First-principles data

| crystal | symmetry | case | functional | remark | result |
|---|---|---|---|---|---|
| sigma-Ni2P2O7 (010) surface | - | 9.8 Å thick film | PBEsol+DMFT | not the ground state | largest lasting magnetic moment of any d shell in the paramagnetic regime 1.913 μ_B; maximum instantaneous local moment of a d shell 1.936 μ_B |
| tetragonal IrZnGa4 | I4/mcm, tetragonal | - | DFT-r2SCAN | - | near-Fermi-level density of states (DOS, window half-width ≈ 0.4 eV) 0.400 states/eV per atom |
| orthorhombic ordered Mg0.2Cd0.2Hg0.6Te | Imm2, orthorhombic | - | DFT-PBEsol | - | arithmetic mean of the Voigt and Reuss shear moduli 13.21 GPa; E_VRH 35.73 GPa; Poisson's ratio (Voigt–Reuss–Hill average) 0.353; polycrystalline longitudinal sound velocity 2.950 km/s; S-wave velocity of the polycrystalline material 1.407 km/s; Debye temperature derived from elastic moduli 145.1 K |
| Heusler ScNi2Ga (110) surface | - | 4.2 Å thick film | DFT-r2SCAN | - | average nearest-neighbor distance 2.452 Å; slab thickness d between the centres of the outermost atoms 2.593 Å; shortest interatomic contact 2.448 Å |
| orthorhombic Ag2SiS3 | Cmc2_1, orthorhombic | - | DFT-PBEsol | - | V/N 20.5 A^3/atom |
| δ-Pd2Al3 | - | - | DFT-HSE06 | - | near-Fermi-level density of states (DOS, window half-width ≈ 0.4 eV) 0.205 states/eV per atom |
| rhombohedral ordered Ba0.5Sr0.5Se0.5Te0.5 | R3m, rhombohedral | - | DFT-r2SCAN | - | length of lattice vector a 4.711 Å; lattice constant c 23.20 Å; density 4.822 g/cc; average nearest-neighbor distance 3.277 Å; shortest interatomic contact 3.224 Å |
| triclinic Ga7N2P2As3 | P1, triclinic | substitutional oxygen on the nitrogen site (O_N) (site 2 of 2), 1/4 substitution | DFT-HSE06 | doubtful: it includes the strain energy of another functional's geometry | energy of substitution -1.66 eV |
| trigonal MoN | P3m1, trigonal | substitutional bismuth on the molybdenum site (Bi_Mo), 1/18 substitution | DFT-r2SCAN | - | length of lattice vector a 2.890 Å; lattice constant c 2.893 Å; doped-site bond distance d_avg, averaged over the 6 nearest neighbours 2.418 Å; change in cell volume per atom 3.852 % |
| rhombohedral KNa2Au3P2 | R-3m, rhombohedral | - | DFT-r2SCAN | - | elastic stiffness c44 16.79 GPa; Poisson's ratio (Voigt–Reuss–Hill average) 0.339; polycrystalline longitudinal sound velocity 2.799 km/s; S-wave velocity of the polycrystalline material 1.380 km/s; Debye temperature derived from elastic moduli 161.2 K |
| NiAl2O4 | I41/amd | - | HSE12s | - | maximum atom-resolved spin moment 1.807 μ_B |
| monoclinic Pb3STeSe | C2, monoclinic | - | rVV10 | doubtful: it includes the strain energy of another functional's geometry | energy of mixing ΔE_mix (reference states: Pb3SSe2 and Pb3STe2, both in space group C2/m) 10.48 meV atom⁻¹ |
| tetragonal NiSiP2 | P-4m2, tetragonal | - | DFT-r2SCAN | - | near-Fermi-level density of states (DOS, window half-width ≈ 0.4 eV) 0.400 states/eV per atom |
| orthorhombic Cs2K4IBr5 | Cmmm, orthorhombic | - | PET-OMat-S (machine-learned potential) | - | S-wave velocity of the polycrystalline material 1.392 km/s; Debye temperature derived from elastic moduli 129.9 K |
| Ta2CN | Cmc21 | - | DFT-r2SCAN | - | theoretical bandgap energy 0.00 eV |
| MgIr2Zn6 | - | (11-20)-cut slab, approximately 7 Å in thickness, {10-10}-oriented in the parent hexagonal frame, indium in place of the outermost zinc | DFT-HSE06 | - | theoretical bandgap energy 0.00 eV |
| orthorhombic Rb2CdFCl3 | Immm, orthorhombic | - | DFT-PBEsol | - | me* 0.46 m0 |
| β-V2O5 | P21/m | Ge substituting for O (site 5 of 5), 1 in 20 | r2SCAN+D3(BJ) | - | energy of substitution 3.35 eV |
| cubic MgYHgTl | F-43m, cubic | neutral thallium-on-yttrium antisite defect (Tl_Y), pure-element reservoirs, 32-atom supercell | DFT-PBEsol | doubtful | defect formation enthalpy ΔHf 1.94 eV |
| orthorhombic CuGeO3 | Pmma | P substituting for O (3-fold site), 1 in 24 | HSE06+D3(BJ) | not the ground state | maximum atom-resolved spin moment 0.760 μ_B |
| rhombohedral Ca3MgPd8 | R3m, rhombohedral | substitutional cadmium on the calcium site (Cd_Ca) (next to 3 Ca, 1 Mg and 12 Pd), 1/12 substitution | DFT-PBEsol | doubtful | near-Fermi-level density of states (DOS, window half-width ≈ 0.4 eV) 0.607 states/eV per atom |
| orthorhombic Sr3Cu2Ge3 | Cmcm, orthorhombic | - | vdW-DF3-opt1 | doubtful: it includes the strain energy of another functional's geometry | formation energy per atom -0.50 eV per atom |
| monoclinic In5N2AsSb2 (010) surface | Cm, monoclinic | 8.0 Å thick film | DFT-PBEsol | - | surface energy per unit area 0.43 J m⁻² |
| La5P4Sb | C2/m | - | DFT-HSE06 | - | theoretical bandgap energy 0.00 eV |
| tetragonal Sc5Ag4Zn | P4/mmm, tetragonal | - | PET-OMAD-S (machine-learned potential) | - | min. optical phonon freq. at Γ (imag. as negative) 54.06 cm^-1 |
| tetragonal TaIr2Ga (100) surface | I4/mmm, tetragonal | 6.0 Å thick film | DFT-r2SCAN | - | work function 4.87 eV |
| monoclinic CaGa4O7 | C2/c, monoclinic | substitutional carbon on the oxygen site (C_O) (site 2 of 4), 7.14% C-doped | DFT (LDA) | - | theoretical width of the largest electronic gap close to EF 1.146 eV; theoretical energy gap between occupied and unoccupied states 1.146 eV |
| VCu5 | P2/m | - | PBEsol+DMFT | - | largest lasting magnetic moment of any d shell in the paramagnetic regime 2.648 μ_B; maximum instantaneous local moment of a d shell 3.026 μ_B |
| HfCo2P2 | P-3m1 | - | rMS-RPBEl | - | near-Fermi-level density of states (DOS, window half-width ≈ 0.2 eV) 0.761 states/eV per atom |
| MgPbGeSnSe4 | Imma | - | DFT-r2SCAN | - | density 6.084 g/cc; average nearest-neighbor distance 2.873 Å; length of lattice vector a 8.273 Å; b-axis length 11.72 Å; lattice constant c 8.317 Å; average distance d_avg from Pb to the 6 nearest atoms 2.935 Å |
| tetragonal Hf5Zn3 | P4/mmm, tetragonal | - | MACE-MPA-0 (machine-learned potential) | without LO-TO splitting | highest optical phonon frequency at Γ 155 cm^-1 |
| rhombohedral Y4RuCu2Zn (11-20) surface | R-3m, rhombohedral | 7.3 Å thick film | r2SCAN+D3(BJ) | doubtful: it includes the strain energy of another functional's geometry | surface energy per unit area 1.45 J m⁻² |